DFT results

| crystal | space group | case | theory | result |
|---|---|---|---|---|
| BaZnCdGa2 | C2, #5 | - | DFT-r2SCAN | unit-cell edge length a 6.470 Å; unit-cell edge length b 11.25 Å; length of lattice vector c 4.544 Å; density 6.412 g/cm3; avg. NN distance rNN 2.834 Å; mean separation ⟨d⟩ between zinc and its 5 closest neighbors 2.707 Å |
| Bi6O8S | R-3, #148 | Bi-site Ge, with 16.7% germanium | DFT-PBEsol | unit-cell edge length a 6.917 Å; avg. dopant–NN distance (5 neighbors) 2.172 Å; relative change in volume per atom 2.584 % |